Calculated properties

LaYTa2O8 in P2 was studied in HSE06@PBE, where its computed direct band gap equals 6.082 eV.
Within DFT (PBEsol), TiRuIr2Si8 in P2/m (under an applied pressure of 4 GPa) is found to have a mean atomic volume of 14.9 Å³/atom.
Ru2PtNi in P3m1 was studied in r2SCAN meta-GGA, where its average band velocity magnitude at EF equals 3.301 10⁵ m/s.
CsK3V2F12 in P-4m2 was studied in PBE+U, where its formation energy from the elements equals -3.17 eV atom⁻¹.
InAl5Sb6 in P31m (+2.4% biaxial strain in the (10-10) plane, other dimensions held) was studied in DFT (PBE), where its computed electronic band gap equals 0.48 eV.
LiTiWO5 in Amm2 was studied in DFT (PBE) (remark: doubtful), where its density of states N(E) averaged over approximately EF ± 0.4 eV equals 0.300 states/eV per atom.
Sb2RuAlO6 in C2/m (at 12 GPa) was studied in MS2, where its magnetic moment per atom equals 0.09 Bohr magnetons per atom.
Y2HfZrO7 in Cm (in the Y2HfGeO7 lattice) was studied in DFT (PBEsol) (remark: doubtful), where its hole conductivity effective mass (directional harmonic mean) equals 1.838 mₑ.
La2O3 in Pnma was studied in DFT-LDA (remark: doubtful: it includes the strain energy of another functional's geometry), where its structural energy difference relative to the Ia-3 form equals 57.16 meV per atom.
NiAl6 in Cmcm was studied in DFT (PBEsol), where its mean atomic volume equals 15.2 Å³/atom.
Na2VNbO6 in Fm-3m was studied in DFT-LDA (remark: doubtful), where its hole conductivity effective mass (directional harmonic mean) equals 1.566 mₑ.
GeBi4Te7 in P-3m1 was studied in DFT-LDA, where its computed direct band gap equals 0.333 eV. Experimentally, it has a band gap of 0.22 eV (0 K).
Within PBE+D3(BJ), ordered In0.5Ga0.5Se in R3m is found to have an electron effective mass of 0.08 mₑ.
Within CHGNet 0.3.0+D3(BJ) (machine-learned potential), Ga3P2As in P3m1 (-0.8% isotropic strain within the (0001) plane) is found to have an E_strain of 0.829 meV per atom and an average in-plane stress (tensile positive) of -0.784 GPa.
GeTiCSn in R3m was studied in rVV10, where its density of states N(E) averaged over approximately EF ± 0.2 eV equals 0.654 states/eV per atom and its average band velocity magnitude at EF equals 4.381 10⁵ m/s.
LaSi2TaO8 in I-4m2 was studied in r2SCAN meta-GGA (remark: doubtful), where its hole conductivity effective mass (directional harmonic mean) equals 1.323 mₑ.
Within PET-MAD-S 1.6 (machine-learned potential), Rb2Cs2Se3S3 in Cm is found to have a B0 of 15 GPa.
tetragonal lead titanate in P4mm (+3% strain applied along the [001] axis) was studied in GW (G0W0@PBE) (remark: doubtful: the step to a band edge, which was taken from another method's bands, may not hold here), where its computed direct band gap equals 4.164 eV.
Within r2SCAN meta-GGA, 4H-germanium (-1% isotropic strain within the (0001) plane) (remark: without LO-TO splitting) is found to have a top zone-centre optical mode of 307 cm^-1. Experimentally, unstrained Ge (diamond type, Fd-3m) has a highest zone-centre phonon of 301 cm⁻¹ (Raman scattering).
Hf2Ti2NbN5 in R3m was studied in TPSS, where its density of states N(E) averaged over approximately EF ± 0.2 eV equals 0.365 states/eV per atom.
Within PET-OMat-S (machine-learned potential), PtNiGeSi in Pm is found to have a formation energy from the elements of -0.47 eV atom⁻¹.
PtSe2 (platinum diselenide) in P-3m1 (in the PtS2 lattice) was studied in LDA (VWN), where its density of states N(E) averaged over approximately EF ± 0.2 eV equals 0.293 states/eV per atom and its average band velocity magnitude at EF equals 5.475 10⁵ m/s.
Within DFT (PBE), SrCaMoO4 in I4mm (on the lattice of SrCaRuO4) is found to have a density of states N(E) averaged over approximately EF ± 0.2 eV of 0.328 states/eV per atom.
IrNi3CuAl5 in P4mm was studied in r2SCAN meta-GGA, where its formation energy from the elements equals -0.68 eV atom⁻¹.